Simulation summary

| Crystal | Case | Method | Remark | Result |
|---|---|---|---|---|
| cyclo[CH(O)CHCHCHCH]* → C5H5* + O* on the Ru(10-11) surface | - | optB88-vdW//rev-vdW-DF2 | not checked against measurements | energy of reaction with all species adsorbed separately -1.15 eV |
| reaction cyclo[CH(O)CHCHCHCH]* → (Cp)* + O* on Rh(111) precovered with 9.9 O per nm² | supercell area of 1.01 nm² | optB88-vdW//rev-vdW-DF2 | not checked against measurements; the layer rearranges into a higher form than its reference, and a lower one may exist; the search may have missed a lower arrangement of the layer | energy of reaction with all species adsorbed separately -0.17 eV |
| reaction cyclo[C(CH3)(SiH2)CHCHCHCH]* → (MeCp)* + SiH2* on Sc/Si-terminated ScSi(010) (axes c < a < b) | - | r2SCAN+rVV10//rev-vdW-DF2 | not checked against measurements; the program warned about an electronic state | energy of reaction with all species adsorbed separately -1.33 eV |
| Ta(CH₃)₃Cl₂* + H* → Ta(CH₃)₂Cl₂* + CH₄* on Al-terminated Al₃Ta(110) | - | optB88-vdW//rev-vdW-DF2 | this method puts whole depositions too far uphill; an adsorbed state has a lower form, perhaps behind a barrier | energy of reaction with all species adsorbed separately -2.24 eV |
| a-HfO₂ (6.7 OH/nm²) | reaction O-[C4H12NSi]* + HfCp(OMe)3 → O-Hf(C5H5)(OMe)2* + [C4H12NSi]OMe (HfCp(OMe)3 = (cyclopentadienyl)trimethoxohafnium) at a full inhibitor layer of bis(dimethylamino)dimethylsilane (bound by SiMe2(NMe2)2 + H* → SiC4H12N* + C2H7N; 1.7 per nm²), surface cell area 1.19 nm² | HSE06-D3(BJ)//r2SCAN+rVV10 | not checked against measurements; one patch of a glass that a learned potential made | reaction energy from the separated reactants to the adsorbed products -0.06 eV; reaction energy between isolated reactants and isolated products 0.09 eV |
| a-Al₂O₃ surface covered with fluorine at 7.2 atoms/nm² | reaction F* + MoOCl4 → MoOFCl4* (bound by one of its O in the place of that F), surface cell area 1.11 nm² | ωB97M-V//r2SCAN+rVV10 | not checked against measurements; one patch of a glass that a learned potential made; the slab has a lower form | reaction energy from the separated reactants to the adsorbed products -0.43 eV |
| SiH₂CH₃* → CH₃* + SiH₂* on Si-terminated NbSi₂(10-12) | - | rev-vdW-DF2 | not checked against measurements | energy of reaction with all species adsorbed separately -0.10 eV |
| amorphous Si3N4 with 4.3 F and 4.3 NH per nm² | reaction N-H* + HfCp(NMe2)3 → N-Hf(C5H5)(NMe2)2* + HNMe2 (HfCp(NMe2)3 = (cyclopentadienyl)tris(dimethylamido)hafnium), 1.16 nm² cell | r2SCAN+rVV10 | not checked against measurements; its edge-sharing tetrahedra may be unusually reactive; one patch of a glass that a learned potential made; other bonds change too; the slab has a lower form | reaction energy from the separated reactants to the adsorbed products -1.54 eV; reaction energy between isolated reactants and isolated products -0.62 eV; desorption energy E_des of the gas-phase product 0.91 eV |